Simulation summary

[RPBE//rev-vdW-DF2] reaction Al(C2H5)2(Cp)* → Al(C2H5)2* + (Cp)* on Al-terminated NiAl(100) (remark: no saddle was found on the path): apparent barrier along the proposed path, referenced to the gas-phase reactant = -1.07 eV
[rev-vdW-DF2] Al(C2H5)3_ads → Al(C2H5)2_ads + C2H5_ads on the Al/Co-terminated (110) face of CoAl (areal density of preadsorbed Co = 17.6 nm⁻²), surface cell area 0.91 nm² (remark: this method missed its lab check on clean surfaces' barriers; the barrier may be far too high, as the path may not begin at the reactant's lowest pose; the barrier may be far too high, as the top wasn't joined to the reactant; the barrier may be too low, as DFT didn't follow the whole path; no saddle, as the path falls straight to the products): apparent barrier along the proposed path, referenced to the gas-phase reactant = -1.28 eV
[optB88-vdW//rev-vdW-DF2] elementary step SiH2I2* → SiH2I* + I* on the Si termination of tetragonal WSi2(112) at 8.0 nm⁻² Cl precoverage, surface cell area 1.24 nm² (remark: the same calculation in rev-vdW-DF2 missed its lab check on clean surfaces' barriers; the layer has a lower arrangement that the search missed; the surface itself rearranges; counts from the reactant's rearranged layer; the top may be too high, as its layer is in a higher form than the reactant's; may include a further rebuilding of the surface; no saddle, and the path may rise further): apparent barrier along the proposed path, referenced to the gas-phase reactant = 2.05 eV
[optB88-vdW//rev-vdW-DF2] the reaction Ru(dmbd)(CO)3* → Ru(CO)3* + dmbd* on Ru(0001) precovered with 3.8 CO per nm², 1.59 nm² cell, dmbd: 2,3-dimethylbutadiene (remark: the same calculation in rev-vdW-DF2 missed its lab check on clean surfaces' barriers; the barrier may be far too high, as the top wasn't joined to the reactant; no saddle, as the path falls straight to the products): apparent barrier along the proposed path, referenced to the gas-phase reactant = -2.88 eV
[optB88-vdW//rev-vdW-DF2] Al(CH3)2Cl* → Al(CH3)Cl* + CH3* on Cl-precovered, Al-terminated Al3Ta(110) (8.6 Cl/nm²), surface cell area 1.4 nm² (remark: the same calculation in rev-vdW-DF2 missed its lab check on clean surfaces' barriers; the layer has a lower arrangement that the search missed; the surface itself rearranges; may include a further rebuilding of the surface; no saddle, and the path may rise further): apparent barrier along the proposed path, referenced to the gas-phase reactant = 0.76 eV
[r2SCAN+rVV10//rev-vdW-DF2] SiH2CH3–H bond-breaking step SiH3CH3* → SiH2CH3* + H* on Si-terminated t-MoSi2(112) with 6.5 CH3 nm⁻² preadsorbed, surface cell area 1.24 nm² (remark: the same calculation in rev-vdW-DF2 missed its lab check on clean surfaces' barriers; the layer has a lower arrangement that the search missed; the barrier may be far too high, as the path may not begin at the reactant's lowest pose; the surface itself rearranges; counts from the reactant's rearranged layer; the top may be too high, as its layer is in a higher form than the reactant's; may include a further rebuilding of the surface; the barrier may be far too high, as the top wasn't joined to the reactant; no saddle, as the path falls straight to the products): apparent barrier along the proposed path, referenced to the gas-phase reactant = 0.47 eV
[RPBE//rev-vdW-DF2] the reaction RhCl(CO)2* → Rh(CO)2* + Cl* on Rh(211) precovered with 5.6 Cl per nm², 1.07 nm² cell (remark: any barrier to entering the layer is left out; no saddle, and the path may rise further): apparent barrier along the proposed path, referenced to the gas-phase reactant = -0.67 eV
[optB88-vdW//rev-vdW-DF2] reaction Co(iPr-amd)2* → Co(iPr-amd)* + iPr-amd* on Co/Si-terminated CoSi(100) precovered with 5.1 Cl per nm², 1.56 nm² cell, iPr-amd: N,N'-diisopropylacetamidinate (remark: the same calculation in rev-vdW-DF2 missed its lab check on clean surfaces' barriers; the surface itself rearranges; the layer rearranges into a higher form than its reference, and a lower one may exist; a lower path may have been missed; no saddle was found on the path): apparent barrier along the proposed path, referenced to the gas-phase reactant = -0.81 eV
[optB88-vdW//rev-vdW-DF2] reaction AlH(CH3)2* → Al(CH3)2* + H* on Al-terminated γ-TiAl(110) precovered with 3.7 CH3CH(CH3)O per nm², surface cell area 1.37 nm² (remark: the same calculation in rev-vdW-DF2 missed its lab check on clean surfaces' barriers; the layer rearranges into a higher form than its reference, and a lower one may exist; the search may have missed a lower arrangement of the layer; the barrier may be far too high, as the top wasn't joined to the reactant; any barrier to entering the layer is left out; no saddle, as the path falls straight to the products; further bonds break past the saddle): apparent barrier along the proposed path, referenced to the gas-phase reactant = -0.86 eV